DFT results

isotropic Eliashberg theory in r2SCAN gives Sc3Ni20P6 [Fm-3m, #225] a superconducting temperature by isotropic Eliashberg theory in r2SCAN of 0.0 K. isotropic Eliashberg theory in r2SCAN predicts that MoRh8 [P-6m2, #187] has a superconducting temperature by isotropic Eliashberg theory in r2SCAN of 0.9 K. isotropic Eliashberg theory in r2SCAN predicts that ThZr5Ni2 [Amm2, #38] has a superconducting temperature by isotropic Eliashberg theory in r2SCAN of 9.6 K.